Q: What does rev-vdW-DF2 give for the band of the Si-O stretch of OH bonded to Hf and Si (one mode per cell) at the reacting site after the step Hf-O-H* + SiMe3(NMe2) → Hf-O-SiMe3* + HNMe2 (earlier: HfCl4 binds at O-H and loses Cl as HCl, then H2O replaces the grafted group's Cl with OH, releasing HCl (three times)) on α-cristobalite SiO2(101) with 4.9 single silanols per nm² (1.6 nm² cell) (remark: not checked against measurements; another conformer than in r2SCAN+rVV10; the product may have lower forms)?
A: The IR intensity per cell with the field normal to the surface is 51 km/mol.